- amorphous InGaZnO4 of low density (4.75 g/cm³), H atom (of a hydroxyl; nearest O at 0.989 and 1.81 Å; its O has Ga at 1.94 Å (which has 4 O), Zn at 2.19 Å (4 O), Zn at 2.21 Å (4 O)) at interstitial H (charge +1; as a hydroxyl; nearest metals Ga at 2.4 Å, Ga at 2.6 Å, Zn at 2.7 Å, Zn at 2.9 Å and In at 3.2 Å): DFT-r2SCAN (remark: such values missed their lab check, which had only other elements; a learned potential made the glass) ²H NMR quadrupolar coupling parameter C_Q 0.225 MHz, quadrupole asymmetry parameter η 0.05